Computed values

Q: What does r2SCAN + spin-orbit coupling give for RbCuGa2Br8 (P-3)?
A: The valence-band spin-splitting energy is 0.00 meV, the linear-in-k valence-band spin-splitting parameter is 0.00 eV Å, the conduction-band spin splitting Δ$_c$ is 0.00 meV and the conduction-band spin-splitting constant α is 0.00 eV Å.

Task: estimate the r2SCAN + spin-orbit coupling result for Bi$_2$ScS$_4$Br (C2/m, No. 12).
Answer: valence-band spin-splitting energy 0.00 meV, linear-in-k valence-band spin-splitting parameter 0.00 eV Å, conduction-band spin splitting Δ$_c$ 0.00 meV and conduction-band spin-splitting constant α 0.00 eV Å

Q: What does r2SCAN + spin-orbit coupling give for BaCaReN$_3$ (P6$_3$/mmc, No. 194)?
A: The valence-band spin-splitting energy is 0.00 meV, the linear-in-k valence-band spin-splitting parameter is 0.00 eV Å, the conduction-band spin splitting Δ$_c$ is 0.00 meV and the conduction-band spin-splitting constant α is 0.00 eV Å.

Task: estimate the r2SCAN + spin-orbit coupling result for Cs3ICl2 (P-3m1).
Answer: valence-band spin-splitting energy 0.00 meV, linear-in-k valence-band spin-splitting parameter 0.00 eV Å, conduction-band spin splitting Δ$_c$ 0.00 meV and conduction-band spin-splitting constant α 0.00 eV Å

Task: estimate the r2SCAN + spin-orbit coupling result for C$_8$H$_5$Cl$_2$NO (P2$_1$/c, No. 14).
Answer: valence-band spin-splitting energy 0.00 meV, linear-in-k valence-band spin-splitting parameter 0.00 eV Å, conduction-band spin splitting Δ$_c$ 0.00 meV and conduction-band spin-splitting constant α 0.00 eV Å

Task: estimate the r2SCAN + spin-orbit coupling result for C9H10N2O (P-1).
Answer: valence-band spin-splitting energy 0.00 meV, linear-in-k valence-band spin-splitting parameter 0.00 eV Å, conduction-band spin splitting Δ$_c$ 0.00 meV and conduction-band spin-splitting constant α 0.00 eV Å

Q: What does r2SCAN + spin-orbit coupling give for C$_{12}$H$_{18}$BaN$_8$O$_{10}$ (C2, No. 5)?
A: The valence-band spin-splitting energy is 0.00 meV and the conduction-band spin splitting Δ$_c$ is 0.00 meV.

Task: estimate the r2SCAN + spin-orbit coupling result for Zr$_3$Br$_4$Cl$_2$ (P3m1, No. 156).
Answer: valence-band spin-splitting energy 1 meV and conduction-band spin splitting Δ$_c$ 8 meV

Q: What does r2SCAN + spin-orbit coupling give for CsTl2VSe4 (I-42m)?
A: The valence-band spin-splitting energy is 10 meV, the linear-in-k valence-band spin-splitting parameter is 0.35 eV Å, the conduction-band spin splitting Δ$_c$ is 3 meV and the conduction-band spin-splitting constant α is 0.08 eV Å.

Q: What does r2SCAN + spin-orbit coupling give for Tl$_2$GeBrCl$_3$ (I4mm, No. 107)?
A: The valence-band spin-splitting energy is 0.00 meV and the conduction-band spin splitting Δ$_c$ is 0.00 meV.

Task: estimate the r2SCAN + spin-orbit coupling result for MgHfSe$_3$ (Cmc2$_1$, No. 36).
Answer: valence-band spin-splitting energy 10 meV and conduction-band spin splitting Δ$_c$ 10 meV

Q: What does r2SCAN + spin-orbit coupling give for LaCu$_3$S$_3$ (P$\bar{3}$1m, No. 162)?
A: The valence-band spin-splitting energy is 0.00 meV, the linear-in-k valence-band spin-splitting parameter is 0.00 eV Å, the conduction-band spin splitting Δ$_c$ is 0.00 meV and the conduction-band spin-splitting constant α is 0.00 eV Å.

Q: What does r2SCAN + spin-orbit coupling give for Sr$_2$ScRhO$_5$ (Cmc2$_1$, No. 36)?
A: The valence-band spin-splitting energy is 9 meV and the conduction-band spin splitting Δ$_c$ is 2 meV.

Task: estimate the r2SCAN + spin-orbit coupling result for NaLi$_2$AgS$_2$ (Ibam, No. 72).
Answer: valence-band spin-splitting energy 0.00 meV, linear-in-k valence-band spin-splitting parameter 0.00 eV Å, conduction-band spin splitting Δ$_c$ 0.00 meV and conduction-band spin-splitting constant α 0.00 eV Å

Q: What does r2SCAN + spin-orbit coupling give for C$_2$H$_7$O$_8$PSr (P2$_1$/c, No. 14)?
A: The valence-band spin-splitting energy is 0.00 meV, the linear-in-k valence-band spin-splitting parameter is 0.00 eV Å, the conduction-band spin splitting Δ$_c$ is 0.00 meV and the conduction-band spin-splitting constant α is 0.00 eV Å.

Task: estimate the r2SCAN + spin-orbit coupling result for K$_2$SiO$_2$S (P$\bar{1}$, No. 2).
Answer: valence-band spin-splitting energy 0.00 meV, linear-in-k valence-band spin-splitting parameter 0.00 eV Å, conduction-band spin splitting Δ$_c$ 0.00 meV and conduction-band spin-splitting constant α 0.00 eV Å

Task: estimate the r2SCAN + spin-orbit coupling result for Ga2TeSeS (Cc).
Answer: valence-band spin-splitting energy 6 meV, linear-in-k valence-band spin-splitting parameter 0.24 eV Å, conduction-band spin splitting Δ$_c$ 10 meV and conduction-band spin-splitting constant α 0.36 eV Å

Q: What does r2SCAN + spin-orbit coupling give for C$_2$H$_6$N$_4$O$_4$PRb (Fdd2, No. 43)?
A: The valence-band spin-splitting energy is 0.00 meV and the conduction-band spin splitting Δ$_c$ is 1 meV.

Task: estimate the r2SCAN + spin-orbit coupling result for PtSnO$_4$ (P2/m, No. 10).
Answer: valence-band spin-splitting energy 0.00 meV, linear-in-k valence-band spin-splitting parameter 0.00 eV Å, conduction-band spin splitting Δ$_c$ 0.00 meV and conduction-band spin-splitting constant α 0.00 eV Å

Task: estimate the r2SCAN + spin-orbit coupling result for C$_{35}$H$_{27}$N$_3$O$_2$ (C2, No. 5).
Answer: valence-band spin-splitting energy 0.00 meV and conduction-band spin splitting Δ$_c$ 0.00 meV

Q: What does r2SCAN + spin-orbit coupling give for Ba2SrGa2As4 (C2/m)?
A: The valence-band spin-splitting energy is 0.00 meV, the linear-in-k valence-band spin-splitting parameter is 0.00 eV Å, the conduction-band spin splitting Δ$_c$ is 0.00 meV and the conduction-band spin-splitting constant α is 0.00 eV Å.

Q: What does r2SCAN + spin-orbit coupling give for Ca$_{10}$V$_6$O$_{25}$ (P$\bar{6}$, No. 174)?
A: The valence-band spin-splitting energy is 0.00 meV and the conduction-band spin splitting Δ$_c$ is 0.00 meV.

Q: What does r2SCAN + spin-orbit coupling give for C$_{14}$H$_{18}$O$_7$ (P2$_1$, No. 4)?
A: The valence-band spin-splitting energy is 0.00 meV and the conduction-band spin splitting Δ$_c$ is 0.00 meV.

Task: estimate the r2SCAN + spin-orbit coupling result for K$_2$AsOF$_5$ (I4mm, No. 107).
Answer: valence-band spin-splitting energy 0.00 meV and conduction-band spin splitting Δ$_c$ 0.00 meV